Task: estimate the RPBE//rev-vdW-DF2 result for AlCpI2 adsorbed on Al/Cu-terminated θ-CuAl2(101) (remark: the same calculation in rev-vdW-DF2 missed its lab check).
Answer: adsorption energy ΔE_ads (exothermic negative) -0.60 eV and energy of formation from Al(s), CH4(g), HI(g) and H2(g) 4.02 eV